Computed values

When NiP$_4$ (space group C2/m, no. 12) is calculated with r2SCAN meta-GGA (remark: metallic, and in good metals electrons carry most of the heat), the K/G is 3.93, the longitudinal elastic wave velocity (v$_l$) is 6.15 km s⁻¹, the v$_t$ is 2.68 km s⁻¹, the Debye-averaged speed of sound is 3.03 km s⁻¹, the Θ$_D$ is 361 K and the κ$_{min}$ is 1.0 W/m-K.
We ran r2SCAN meta-GGA on Ca2PdPt (space group Fm-3m) and found that its free-carrier plasma energy without interband screening is 3.54 eV, its lowest-energy plasmon is 10.27 eV, its plasmonic FOM (−Re ε/Im ε) at 633 nm is 1.1, its solar absorptivity of the opaque material is 31 %, its light transmittance τ$_v$ of a 10 nm layer is 38 % and its absorptive part ε$_2$ of the interband dielectric function averaged from 800 to 2500 nm is 51.
We ran r²SCAN+rVV10 on ordered InAs$_{0.25}$P$_{0.75}$ (space group Amm2, no. 38) and found that its electric field gradient V$_{zz}$ at As is -1.06 ×10²¹ V/m², its asymmetry parameter of the electric field gradient at As is 0.35, its magnitude of the As quadrupole coupling constant is 7.95 MHz and its max. NQR freq. (As) is 4.06 MHz.
When NdS$_6$Sm$_3$ (space group P2$_1$/m, no. 11) is calculated with r²SCAN+rVV10 (remark: 4f levels left out), the energy above the ground-state hull is 30 meV/atom and the D$_{calc}$ is 5.30 g cm⁻³.